Calculated properties

r2SCAN gives LaNi4Pd (Cmmm) a number of 4d electrons per palladium atom in filled states of 9.3 and a centroid of the occupied Pd 4d PDOS (E_F = 0) of -3.38 eV.
r2SCAN gives Y8BSe3S4 (R-3m) a reflectance (λ = 450 nm) of 16 %, a reflectance (λ = 550 nm) of 32 %, a reflectance (λ = 633 nm) of 45 % and a reflectance (λ = 650 nm) of 47 %.